Computed values

Calculations on the complex formed by a vacant O site and a Ti-on-Hf substitution in tetragonal HfSiO<sub>4</sub> (I4<sub>1</sub>/amd) (charge +2, atom: Hf with 7 O at 2.06 to 2.35 Å, 2.4 Å from the defect) with PBEsol ΔSCF on r2SCAN geometries (remark: such values missed their lab check, which had only other elements; the frozen core may make Hf's shifts 10 to 20% too large) yield a Hf 4f binding energy shift with respect to the pristine bulk of 0.74 eV.